F2 adsorbed on amorphous SiO2 with 4.1 Si-CH3 per nm², coverage 0.69 per nm², reacted: split into F (on Si) and CH3F (with CH3 from the surface, unbound), 1 F-F bond opened / rev-vdW-DF2//r2SCAN+rVV10 (remark: not checked against measurements; one small patch, and a learned potential made the glass; other products may be lower) / reactive adsorption energy from the gas (negative if exothermic): -6.17 eV